Calculations on P substituting for C in Si2CGe (space group P-4m2) (1 in 8) with GGA-PBEsol yield a density of states within about 0.4 eV of the Fermi level of 0.129 states/eV per atom.
With GGA-PBE, we obtain for Al on the Ni site (Al_Ni) in B20 nickel monosilicide (space group P2_13) (12.5% Al) a density of states within about 0.4 eV of the Fermi level of 0.449 states/eV per atom.
With GGA-PBEsol, we obtain for A15 triniobium aluminide a density of states within about 0.4 eV of the Fermi level of 1.259 states/eV per atom.
With r²SCAN+D3(BJ), we obtain for molybdenum(IV) telluride (MoTe2) (space group P2_1/m) a density of states within about 0.4 eV of the Fermi level of 0.306 states/eV per atom.
With r2SCAN meta-GGA, we obtain for Ti8CN3 (space group Cmmm) a density of states within about 0.4 eV of the Fermi level of 0.477 states/eV per atom.
With GGA-PBEsol, we obtain for a neutral Mo vacancy in TaMoC2 (space group P-6m2) (36-atom cell) a density of states within about 0.4 eV of the Fermi level of 0.452 states/eV per atom.
Calculations on ZnNiS4 (space group P2_1/c) with revTPSS yield a density of states within about 0.4 eV of the Fermi level of 0.483 states/eV per atom.
Calculations on a 2D sheet of tantalum disulphide (TaS2) with revPBE (remark: doubtful) yield a density of states within about 0.4 eV of the Fermi level of 0.606 states/eV per atom.
Calculations on a neutral Pt vacancy (V_Pt) in Cu4PtY (space group F-43m) (24-atom cell) with PBE+rVV10L yield a density of states within about 0.4 eV of the Fermi level of 0.465 states/eV per atom.
With SCAN, we obtain for Cr3Nb2TaN6 (space group P31m) a density of states within about 0.4 eV of the Fermi level of 0.454 states/eV per atom, a spin polarisation near the Fermi level of 2.38 % and a largest spin moment on one atom of 2.198 μB.
With r2SCAN meta-GGA, we obtain for FeCoPtNi (space group Pmmm) a density of states within about 0.4 eV of the Fermi level of 0.495 states/eV per atom, a spin polarisation near the Fermi level of -47.87 % and a largest spin moment on one atom of 3.172 μB.
With GGA-PBEsol, we obtain for BaCuO3 (space group P63/mmc) a density of states within about 0.4 eV of the Fermi level of 0.595 states/eV per atom, a spin polarisation near the Fermi level of 55.44 % and a largest spin moment on one atom of 0.371 μB.
With GGA-PBE, we obtain for a neutral Ge vacancy (V_Ge) (site 4 of 5) in Ge5C (space group P-1) (24-atom cell) a density of states within about 0.4 eV of the Fermi level of 0.258 states/eV per atom.
Calculations on a neutral Al vacancy (V_Al) (next to 10 Al, 1 Cu and 1 Ta) in Al10CuTa (space group P-1) (36-atom cell) with r2SCAN meta-GGA yield a density of states within about 0.4 eV of the Fermi level of 0.359 states/eV per atom.
With rVV10, we obtain for a neutral Si vacancy (V_Si) (site 1 of 3) in TaSiC2 (space group P3m1) (36-atom cell) a density of states within about 0.4 eV of the Fermi level of 0.324 states/eV per atom.
Calculations on a neutral Mg vacancy in MgCuAl2 (space group Cmcm) (32-atom cell) with GGA-PBEsol yield a density of states within about 0.4 eV of the Fermi level of 0.293 states/eV per atom.